Computed values

At the r²SCAN shifted to the HSE06 gap level, tetragonal GdCm(PO4)2 (space group I-4m2, No. 119) shows a refractive index at long wavelengths of 1.71, an electronic permittivity of 2.92, a refractive index at 589 nm of 1.72, a birefringence at long wavelengths of 0.062, a birefringence at 589 nm of 0.064 and a Abbe number of 90.